crystal & space group & case & theory & remark & result \\
\hline
InGa7P6Sb2 & Pm & neutral P-on-Sb antisite (next to 4 Ga), 32-atom cell & evGW@r2SCAN & - & calculated largest energy gap near the Fermi level 1.287 eV; calculated electronic gap between occupied and empty levels 1.287 eV \\
KLiSO4 & P63 & N substituting for O (2-fold site), 1 in 24 & HSE06 & - & calculated largest energy gap near the Fermi level 4.111 eV; calculated electronic gap between occupied and empty levels 1.945 eV; total spin magnetic moment of the cell 1 Bohr magnetons; largest local magnetic moment (spin contribution) 0.535 Bohr magnetons \\
NaNiO$_2$ & P2$_1$/c, #14 & - & PBEsol+DMFT & - & largest screened d-shell local moment in the paramagnetic phase 0.994 Bohr magnetons; largest equal-time local magnetic moment of any d shell 1.356 Bohr magnetons \\
K$_3$Ta$_2$NbO$_9$ & Cmmm, #65 & neutral Va$_{\mathrm{K}}$ center (site 1 of 2), calculated in a cell of 30 atoms & optB86b-vdW & - & calculated largest energy gap near the Fermi level 1.972 eV; calculated electronic gap between occupied and empty levels 0.000 eV \\
VSn$_2$S$_5$Se & Cm, #8 & - & HSE06+D3(BJ) & - & largest local magnetic moment (spin contribution) 1.141 Bohr magnetons \\
Mg$_3$Nb$_6$O$_{11}$ & P$\bar{3}$m1, #164 & P$_{\mathrm{O}}$ center (next to 1 Mg and 3 Nb), 1 in every 22 substituted & PBEsol & - & substitution energy 5.20 eV \\
BaTiBi3 & P63/mmc & Ca substituting for Ba, 1 in 6 & r2SCAN+rVV10 & doubtful: it includes the strain energy of another functional's geometry & substitution energy 1.28 eV \\
Hf$_3$PTe$_3$ & P2$_1$/m, #11 & neutral Va$_{\mathrm{Te}}$ center (3-fold site), calculated in a cell of 28 atoms & r2SCAN & - & average outward breathing displacement of the defect's nearest neighbours -0.055 Å; maximum host-atom displacement 0.092 Å \\
wurtzite GaAs & P6$_3$mc, #186 & Sb$_{\mathrm{Ga}}$ center, 1 in every 18 substituted & HSE06 & doubtful: it includes the strain energy of another functional's geometry & substitution energy 2.81 eV \\
TiCu5In2 & P4/mmm & - & optPBE-vdW & - & N(E) within ~0.4 eV of E$_F$ 0.436 states/eV per atom \\
TiMo$_2$Si$_2$C$_5$ & R3m, #160 & neutral Va$_{\mathrm{Mo}}$ center (site 2 of 2), 40-atom cell, μ$_i$ = μ$_i$(pure element) & GAM & doubtful: it includes the strain energy of another functional's geometry & defect formation enthalpy ΔH$_f$ 1.49 eV \\
Ir$_4$Cu$_3$O$_{12}$ & Im$\bar{3}$, #204 & - & AM05+U & - & N(E) within ~0.4 eV of E$_F$ 0.790 states/eV per atom \\
L12 NbAl$_3$ & - & - & r2SCAN & - & N(E) within ~0.4 eV of E$_F$ 0.471 states/eV per atom \\
GeSb$_2$SeTe$_3$ & Pm, #6 & 2D sheet, 1 layer thick & LDA & - & calculated minimum direct energy gap 0.653 eV \\
Ba$_2$Ni$_3$PdP$_8$ & P$\bar{4}$m2, #115 & - & PET-OMat-S (machine-learned potential) & - & average volume per atom 18.4 A^3/atom \\
YRh$_2$NiSi$_2$ & Imma, #74 & Au$_{\mathrm{Ni}}$ center, 1 in every 6 substituted & r2SCAN-L & - & N(E) within ~0.4 eV of E$_F$ 0.422 states/eV per atom \\